formula, case, method, remark, result
TiAl (101) bonded to Ca-terminated CaZrO3 (010), -, r2SCAN+rVV10, this method failed a lab check: a work of adhesion's change between two substrates, work of separation 1.37 J/m²; work of adhesion (at most twice the metal's surface energy) 1.37 J/m²; contact angle 109 degrees
monolayer ZrS3 in contact with RuAl (110), -, r2SCAN+rVV10, the sheet didn't stay whole, unrelaxed work of separation 2.975 J/m²; spacing 1.993 Å; work function of the contact 4.837 eV; change of vacuum level on adding the sheet 0.228 eV
hexagonal BaAg5 (0001) grown on cubic BAs (111)B, -, r2SCAN+rVV10, -, shortest distance across 2.53 Å
Pbcn W2C(111) on Pm-3m Ca3SnO(110), -, r2SCAN+rVV10 with HSE06 band edges, this method failed a lab check: a barrier's change between two metals on one substrate, electron barrier 0.53 eV; hole barrier -0.29 eV
amorphous Hf0.6B0.4O1.8 on 4H-SiC, -, r²SCAN, a learned potential made the glass, insulator density 6.432 g/cm³; insulator's optical permittivity 3.334
YCu2 deposited on AlGaN2 (10-10), -, r2SCAN with HSE06 band edges, this method failed its lab check, electron barrier 1.89 eV; hole barrier 2.29 eV
P-6m2 MoC(10-11) on P-421m BaSe3(101), -, r2SCAN+rVV10 with HSE06 band edges, this method failed a lab check: a barrier's change between two metals on one substrate, electron barrier 1.00 eV; hole barrier 0.86 eV
film of a-La0.6Ga0.4O1.5 on GaN, -, dielectric-dependent PBE0, a learned potential made the glass, calculated insulator gap 5.360 eV
tetragonal CoPt (100) grown on cubic Dy2O3 (110), -, r2SCAN+rVV10, this method failed a lab check: work of separation, work of separation 1.97 J/m²
Pnma Ni2Si(001) on Cmc21 Mg2PN3(100), -, r2SCAN+rVV10, this method failed a lab check: work of separation, work of separation 2.02 J/m²
rhombohedral Bi (01-12) grown on rock-salt LaBi (100), -, r2SCAN+rVV10, -, work of separation 0.81 J/m²; shortest distance across 3.61 Å; contact potential 0.33 eV
tetragonal PbTiO3 (100) with a cubic CdTe (110) overlayer, -, r2SCAN+rVV10 with HSE06 band edges, -, valence offset (film less substrate) 1.38 eV; conduction offset (film less substrate) -0.19 eV
Fm-3m Au(111) on I-42d AgGaSe2(103), -, r2SCAN+rVV10, this method failed a lab check: work of separation, work of separation 1.14 J/m²
substitutional Pt on the Ti site at the TiSi(001)/Si(111) interface, impurity sheet density 1.95×10¹⁴ cm⁻², r²SCAN, another sort of site lies lower; an idealized interface; this method failed its lab check, electron barrier 0.63 eV; hole barrier 0.14 eV
PdS2 on HfSe2, -, r2SCAN+rVV10, -, binding energy 14.83 meV/Å²; spacing 3.265 Å; interface dipole -0.053 eV
film of a-Si0.8Zr0.2O2 on GaN, -, r2SCAN with hybrid band edges, a learned potential made the glass; this method failed a lab check: barrier for electrons, electron barrier 3.50 eV